Calculated properties

At the DFT-r2SCAN level, cleavage along a (10-10) plane doped with P at N sites in gallium nitride [P6₃mc, #186] (wurtzite structure, 1.51 P per nm² or 1 per 4 primitive cells of the plane, neutral cell, cut between atomic planes 1.84 Å apart, with Ga and N outermost on both sides) (remark: not checked against measurements) shows a change in unrelaxed cleavage energy per P atom with respect to the pristine crystal of -1.20 eV, a theoretical cohesive strength for rigid-block separation of 35.5 GPa and a relative change in peak traction with respect to the pure crystal of -5.0 %.